[GGA-PBEsol] 6-atom Pt cluster on the bare (001) surface of tetragonal, β-Mo₂N-type W₂N, lowest-energy flat-lying configuration (remark: the surface is metastable, as it has a lower form): shortest Pt-Pt bond length in the cluster = 2.56 angstrom, shortest interatomic distance to W in the surface = 2.52 angstrom, Bader charge transfer from the cluster to the support (positive when the cluster loses electrons) = -3.15 e, net spin magnetization of the cluster by Hirshfeld partitioning = 0.0 Bohr magnetons, cluster–substrate binding energy excluding the relaxation of the detached cluster (positive = bound) = 25.47 eV
[ωB97M-V/SMD//B3LYP-D4] the aqueous cleavage of the Si-O bond of Si(OH)2F-OSi(OH)3 (a cluster model of SiO2) by H2O2 (keeping its O-O bond), 3 further explicit waters, etchant at 1 mol/L, associative path (remark: this method missed its lab check): overall free-energy barrier ΔG‡ (25 °C, largest climb from the reactants or any earlier minimum) = 75.7 kJ mol⁻¹, log10(k_Eyring/s⁻¹) per bond at 25 °C with 1 mol/L etchant = -0.5, log_10 of the per-bond second-order Eyring rate constant (M⁻¹ s⁻¹) at 25 °C in the dilute limit = -0.5
[ωB97X-D3(BJ)] gaseous Al(acac)3⁺, doublet, cation of: tris(acetylacetonato)aluminium: center-to-ligand d_min(Al–O) = 1.837 angstrom, largest Al–O separation between centre and ligand = 2.010 angstrom, min ∠O-Al-O = 84 °, largest oxygen–aluminum–oxygen bond angle = 175 °
[RPBE on r2SCAN geometries] zirconium(III) nitride (ZrN) (space group Fm3̄m, No. 225), vacancy-mediated migration of copper, substitutional on the N site, paired with V_N (remark: not checked against measurements): binding energy of the solute–vacancy pair (positive values mean binding) = 0.08 eV
[HSE06 ΔSCF on r2SCAN+rVV10 geometries] a-SiO₂ with OH coverage of 4.1 nm⁻², N atom (in a molecule with no bond to the surface; bonded to 3 C; accepting an H bond from O) of intact adsorbed NMe3, at a coverage of 0.69/nm² (remark: its lab check passed, but had no case like this; one small patch, and a learned potential made the glass; the surface is metastable, as it has a lower form; at best metastable, as a reacted form is lower): N 1s core-level binding energy (CLBE, from the surface's pre-adsorption vacuum level, aligned to one measured peak) = 405.96 eV
[transition-state theory on rev-vdW-DF2//r2SCAN+rVV10] pristine TiN(100), reaction [C4H9S]* + Ru(dmbd)(CO)3 → [C4H9S]Ru(dmbd)(CO)2* + CO (Ru(dmbd)(CO)3 = tricarbonyl(2,3-dimethylbutadiene)ruthenium) at a full inhibitor layer of butanethiol (bound by BuSH → C4H9S* + ½ H2; 5.6 per nm²), less one molecule per cell,, in-plane cell area 1.78 nm², pressure of the gas 10 Pa (remark: not checked against measurements; from a constrained structure, not a true saddle; its electronic state is in doubt; the reference layer relaxed to a lower form; with estimated vibrations): Arrhenius activation energy of the reaction from the adsorbed state at 250 °C = 2.93 eV, log10 of the rate constant from the adsorbed state in s⁻¹ at 250 °C = -17.1
[r2SCAN on r2SCAN+rVV10 geometries] β-Si₃N₄(0001) (6.0 NH₂/nm², 6.0 NH/nm²), adsorbed product of the step N-AlMe2* + NH3 → N-AlMe(NH2)* + CH4 (earlier: AlMe3 monomer binds at N-H and loses Me as CH4), at a coverage of 0.67/nm² (remark: the product may have lower forms): adsorbate-induced vacuum level shift relative to the adsorbate-free surface = 0.31 eV
[harmonic transition-state theory on RPBE//rev-vdW-DF2] surface reaction CH₃CCHC_ads → CH₂CCHC_ads + H_ads on CoSi(100), Co/Si termination: log10(k_1/s⁻¹), forward step, T = 200 °C = 4.2, log10(k_1/s⁻¹), forward step, T = 300 °C = 5.7, log10(k_1/s⁻¹), forward step, T = 400 °C = 6.8, log10(k_rev/s⁻¹) at 300 °C, per site at unit coverages = 10.2
[DD-PBE0 on HSE06 geometries] alpha-gallium mononitride, point defect Pt(Ga), charge 0, spin 3/2, about C3v symmetry, nucleus: Ga with 4 N at 1.93 to 1.95 Å, 3.2 Å from the atom with the most spin, mean of 3 alike (remark: the isotropic part lacks core polarization): isotropic hf interaction constant a of ⁶⁹Ga = -0.51 MHz, ⁶⁹Ga anisotropic hyperfine parameter b (A∥ = a + 2b) = 0.95 MHz
[r2SCAN+rVV10] EtSH adsorbed on bare CoSi2(111), ending in a Si-Co-Si trilayer, molecular adsorption, coverage 0.91 nm⁻²: min. d(S–Co), adsorbate S to surface Co = 2.23 angstrom, largest Δr(S–C) upon adsorption = 0.021 angstrom, largest Δr(S–H) upon adsorption = 0.014 angstrom
[optB88-vdW//rev-vdW-DF2] Mo(321) with adsorbed CH₃C(CH)N (remark: the same calculation in rev-vdW-DF2 missed its lab check): formation energy w.r.t. CH₄(g) + NH₃(g) + H₂(g) = 0.97 eV
[harmonic transition-state theory on rev-vdW-DF2] *BH₂F → *BHF + *H over Rh(111) (remark: this method missed its lab check on barriers; the path may rise further; only an estimate, as no saddle converged; further bonds break past the saddle): log10(k_1/s⁻¹), forward step, T = 200 °C = 12.1, log10(k_1/s⁻¹), forward step, T = 300 °C = 12.1, log10(k_1/s⁻¹), forward step, T = 400 °C = 12.1, log10(k_rev/s⁻¹) at 300 °C, per site at unit coverages = 2.9, log10 of the reactive sticking coefficient at 300 °C = -0.8
[RPBE//rev-vdW-DF2] scission of surface-bound IrH(PF₃)₄ into surface-bound IrH(PF₃)₃ and PF₃ on the Al/Ir termination of IrAl(110) (remark: a lower path, on which other bonds change too, may exist): apparent activation energy relative to the gas-phase reactant = 2.06 eV
[r2SCAN+rVV10] polar o-phase (Pca21) Hf₀.₇₅Zr₀.₂₅O₂ containing uncompensated O vacancies at a site concentration of 4.69%, zero stress, single Hf₂₄Zr₈O₆₁ SQS, lowest-energy unconstrained switching path found, 32 f.u. reversed (remark: not checked against measurements; the saddle is unconfirmed; a path that begins at a vacancy wasn't tried): switching barrier E_b = 60.8 meV per formula unit
[PBE0-D3(BJ)/SMD//B3LYP-D4] aqueous cleavage of the Si-O bond of Si(OH)-O at a corner of the cube Si8O12, whose other corners bear H (a cluster model of SiO2) by HF, 3 added explicit waters, c(etchant) = 1 mol/L, along the associative path (remark: this method missed its lab check): overall free-energy barrier ΔG‡ (25 °C, largest climb from the reactants or any earlier minimum) = 62.5 kJ mol⁻¹, log10(k_Eyring/s⁻¹) per bond at 25 °C with 1 mol/L etchant = 1.9
[HSE06 on r2SCAN geometries] SnO₂ (P42/mnm) heavily doped with Br to 1.7×10²¹ cm⁻³ (3.12% substitution of O), periodic array of neutral dopants, at the undoped r2SCAN lattice, site symmetry m, no spin-orbit coupling (remark: not checked against measurements; another form is close in energy, and other methods may prefer it): free-electron count per dopant = 1